Calculated properties

amorphous InGaZnO4 generated with a cooling rate of 3 K/ps, Ga atom (bonded to 5 O at 1.90 to 2.02 Å), pristine structure from quench run 8 by HSE06 on r²SCAN geometries (remark: such values missed their lab check; a learned potential made the glass) → ⁷¹Ga quadrupolar coupling constant C_Q 10.4 MHz